Q: What does an independent-particle absorption spectrum (r²SCAN+D4, shifted to HSE06's gap) give for WO₂Cl₂ (Cc)?
A: The photon energy at which absorption reaches 1 per μm is 3.54 eV, the electronic permittivity by independent particles is 4.50, the Abbe number is 11.2, the spread of the onset of absorption between polarisations is 0.21 eV, the absorption coefficient at 350 nm is 1.03 per μm and the computed height of the onset of absorption above the band gap is 0.29 eV.

Task: estimate the an independent-particle absorption spectrum (r²SCAN+D4, shifted to HSE06's gap) result for SbTeCl₉ (P6₃) (remark: by direct transitions alone, 0.05 eV above the indirect gap).
Answer: photon energy at which absorption reaches 1 per μm 3.22 eV

Task: estimate the r²SCAN+rVV10 with independent particles and HSE06's gap, where absorption reaches 1 per μm result for K₂BeTe₂ (Ibam) (remark: by direct transitions alone, 0.19 eV above the indirect gap).
Answer: photon energy at which absorption reaches 1 per μm 3.52 eV

Task: estimate the r²SCAN+rVV10 with independent particles and HSE06's gap, where absorption reaches 1 per μm result for Li8Ta2O5F4 (P2/m).
Answer: photon energy at which absorption reaches 1 per μm 2.92 eV

Q: What does r²SCAN+rVV10 with independent particles and r²SCAN+rVV10's gap, where absorption reaches 1 per μm give for CsGeBr₃ (Pmc2₁)?
A: The photon energy at which absorption reaches 1 per μm is 1.09 eV.

Task: estimate the r²SCAN+rVV10 with independent particles and HSE06's gap, where absorption reaches 1 per μm result for Cs₃Sn₂Br₉ (P6₃mc) (remark: by direct transitions alone, 0.51 eV above the indirect gap).
Answer: photon energy at which absorption reaches 1 per μm 1.48 eV

Q: What does r²SCAN with independent particles and HSE06's gap, where absorption reaches 1 per μm give for AgTiO(AsO4) (P21/c) (remark: by direct transitions alone, 0.22 eV above the indirect gap)?
A: The photon energy at which absorption reaches 1 per μm is 3.72 eV.

Task: estimate the r²SCAN with independent particles and HSE06's gap, where absorption reaches 1 per μm result for Ba₂MgMoN₄ (I-4) (remark: by direct transitions alone, 0.12 eV above the indirect gap).
Answer: photon energy at which absorption reaches 1 per μm 2.98 eV

Task: estimate the r²SCAN with independent particles and HSE06's gap, where absorption reaches 1 per μm result for Sr3MgTiN4 (Pnna).
Answer: photon energy at which absorption reaches 1 per μm 2.92 eV

Task: estimate the r²SCAN with independent particles and HSE06's gap, where absorption reaches 1 per μm result for LuAcS₃ (Pnma) (remark: 1.47 eV above the gap).
Answer: photon energy at which absorption reaches 1 per μm 2.97 eV

Task: estimate the r²SCAN+rVV10 with independent particles and HSE06's gap, where absorption reaches 1 per μm result for Li₃AuS₂ (Ibam) (gap: HSE06, wavelength: 589, thickness: 500).
Answer: photon energy at which absorption reaches 1 per μm 3.33 eV

Q: What does r²SCAN with independent particles and r²SCAN's gap, where absorption reaches 1 per μm give for Ba2Zn2As2O (P-4m2) (remark: by direct transitions alone, 0.13 eV above the indirect gap)?
A: The photon energy at which absorption reaches 1 per μm is 0.56 eV.